DFT results

Compound & Symmetry & Theory & Remark & Result \\
\hline
B$_{4}$Co$_{4}$Y & P4$_{2}$/nmc, no. 137 & GGA-PBE & - & shear modulus 106 GPa; Young's modulus E 275 GPa \\
ordered AuI$_{0.75}$Cl$_{0.25}$ & Cmm2, no. 35 & r2SCAN+rVV10 & without LO-TO splitting & maximum zone-center phonon frequency (no LO-TO splitting) 297 cm-1 \\
CsI$_{6}$In$_{2}$ & F222, no. 22 & GGA-PBE & - & ρ 1.61 g/cm^3; energy of cohesion 2.23 eV atom⁻¹ \\
Li4GeSe4 & I-42m & HSEsol & - & theoretical lowest direct bandgap 3.28 eV; ρ 3.35 g/cm^3 \\
LaNa$_{3}$O$_{3}$ & P-31m, no. 162 & r²SCAN & - & mean atomic volume 15.7 Å^3/atom \\
EuGe$_{2}$Rh$_{2}$ & I4/mmm, no. 139 & r²SCAN & - & theoretical bandgap 0.00 eV \\
CuF$_{6}$FeNa & C2/c, no. 15 & GGA-PBE & - & formation enthalpy -2.06 eV atom⁻¹ \\
AuKTe & Cmme, no. 67 & HSE & - & theoretical lowest direct bandgap 2.42 eV \\
Gd2Rh6B & R3m & r²SCAN & - & B$_{0}$ 180 GPa \\
As$_{2}$FeLiO$_{7}$ & P2$_{1}$, no. 4 & r2SCAN+U & - & ρ 3.81 g/cm^3; energy relative to competing phases 7 meV per atom \\
HfS$_{2}$Te$_{4}$W$_{2}$ & Pm, no. 6 & r²SCAN & - & theoretical bandgap 0.00 eV \\
AgRb$_{5}$Se$_{3}$ & Cmc2$_{1}$, no. 36 & r²SCAN & - & formation enthalpy -1.09 eV atom⁻¹ \\
AsNiTi & P-62m, no. 189 & r²SCAN & - & maximum local magnetic moment 0.59 Bohr magnetons; magnetization 0.00 T; magnitude of the spin polarisation P at the Fermi energy 0.0 %; E(lowest non-FM order) − E(FM) -21 meV per magnetic atom \\
P-Cu$_{2}$S$_{4}$W & - & r2SCAN+rVV10 & - & ρ 4.85 g/cm^3; energy of cohesion 4.65 eV atom⁻¹ \\
BiGdIn & Cmcm, no. 63 & r²SCAN & - & mean atomic volume 29.8 Å^3/atom \\
F$_{6}$Hg$_{2}$Sr & P-62m, no. 189 & HSE & - & theoretical lowest direct bandgap 3.71 eV \\
ordered Cs$_{2}$SbI$_{1.5}$Cl$_{4.5}$ & P4/nmm, no. 129 & HSEsol & - & theoretical bandgap 0.77 eV \\
Pd$_{3}$Sb & Cmcm, no. 63 & r²SCAN & - & formation enthalpy -0.40 eV atom⁻¹ \\
PSi$_{5}$V$_{3}$ & C2, no. 5 & r²SCAN & - & magnetic moment 0.00 μ_B/atom \\
HgOs3O9 & P6/mmm & r²SCAN & - & ρ 8.95 g/cm^3; energy relative to competing phases 28 meV per atom; energy of cohesion 4.85 eV atom⁻¹; DOS(E$_{F}$) 0.51 per eV per atom \\
FeGa2Se4 & P-42m & r2SCAN+rVV10 & - & magnetic moment 0.00 μ_B/atom \\
Cr$_{2}$Mg$_{3}$Mn$_{2}$Se$_{7}$ & C2/m, no. 12 & r2SCAN+rVV10 & - & formation enthalpy -1.05 eV atom⁻¹ \\
CuLa$_{2}$NSe$_{2}$ & Ibam, no. 72 & GGA-PBE & - & magnetic moment 0.00 μ_B/atom \\
ordered Cs$_{0.75}$Li$_{0.25}$Au & I-43m, no. 217 & GGA-PBE & - & ρ 6.15 g/cm^3; energy relative to competing phases 154 meV per atom; energy of cohesion 2.21 eV atom⁻¹ \\